According to PBEsol, the band of the Si-O stretch of OH bonded to Hf and Si (mixed with the motion of the slab's own bonds; one mode per cell) at the reacting site before the step O-HfCl3* + H2S → O-HfCl2(SH)* + HCl (earlier: HfCl4 binds at O-H and loses Cl as HCl) on α-cristobalite SiO₂(101) with a single-silanol density of 4.9 nm⁻² (computational cell 1.6 nm² in area) (remark: not checked against measurements; less sure, as it couples to atoms that were held; rough, from few k-points) has an IIR per cell (in-plane, x + y) of 280 km/mol. According to r²SCAN+rVV10, the band of the bend of SiH bonded to three Si (mixed with the twist of SiH2 bonded to C and Si; 5 modes per cell) at the reacting site before the step SiH2CH3* → SiH* + CH4(g) (at two bonded surface atoms (Si-SiH2CH3 and Si-H)) on otherwise H-covered Si(110) (1.3 nm² cell) (remark: not checked against measurements; this method's intensities are noisy on Si and Ge, and weak ones by twofold or more) has an absolute IR intensity A per cell (E-field perpendicular to the surface) of 2.5 km/mol.